[LC-ωPBE-D3(BJ)/SMD//B3LYP-D4] Si–Si cleavage step in silicon wet etching by aqueous OH⁻ with N(CH3)4⁺ (cluster model Si(SiH3)(OH)2-SiH3), 1 M pre-complexed etchant, +3 explicit H2O, associative route (remark: this method missed its lab check; in ωB97M-V/SMD it lies below a neighboring minimum, so is no barrier from that side): Gibbs free energy of TS2 (Si–Si bond cleavage) relative to the separated reactants at 25 °C = 13.0 kJ mol⁻¹
[LC-ωPBE-D3(BJ)/SMD//B3LYP-D4] Nb-N scission by HCl at an oxidized Nb nitride surface (aqueous, cluster model NbO(OH)2-NHNbO(OH)2), 3 extra explicit H2O, [preassociated etchant] = 1 M, via initial coordination of the entering group to the metal (remark: this method missed its lab check; no saddle was found, so a constrained structure stands in for it; includes the metal's uptake of water; the metal may hold too few waters; forms with a further bridge, which can be much lower, were left out): relative free energy of TS2 at 25 °C (Nb-N cleavage, separated reactants taken as zero) = -59.6 kJ mol⁻¹
[LC-ωPBE-D3(BJ)/SMD//B3LYP-D4] F⁻-mediated splitting of VO(OH)2-OVO(OH)2 (V2O5 model cluster) at its V–O bond under aqueous conditions, 3 extra explicit H2O, [etchant] = 1 M, incoming ligand coordinates to the metal first (remark: this method missed its lab check; in ωB97M-V/SMD it lies below a neighboring minimum, so is no barrier from that side; includes the metal's uptake of water; the metal may hold too few waters; forms with a further bridge, which can be much lower, were left out): Gibbs free energy change from the isolated reactants to the second transition state (involving 2 H transfers) at 25 °C = 1.7 kJ mol⁻¹
[r²SCAN-D4/SMD//B3LYP-D4] aqueous cleavage of the Ge-Si bond of GeH-Si at a corner of a ten-atom cage cut from silicon and capped with H, as on a (111) face, with Si elsewhere (a cluster model of SiGe) by water, direct reaction in pure water with 3 more waters included explicitly, no intermediate adduct (remark: this method missed its lab check; in ωB97M-V/SMD it lies below a neighboring minimum, so is no barrier from that side): ΔG(separated reactants → TS2) at 25 °C (H transfer) = 165.6 kJ mol⁻¹